When a surface Ru atom (bonded to H and 9 Ru; 1.2 Å below the adsorbate-free surface's top heavy atom) beside intact adsorbed butanal on Ru(0001) surface with a 1/4 ML p(2×2) oxygen adlayer in hcp hollow sites (at a coverage of 0.99/nm²) is calculated with r2SCAN+rVV10, the bond length Ru-H is 1.93 Å, the shortest bond length Ru-Ru is 2.57 Å and the longest bond length Ru-Ru is 2.74 Å.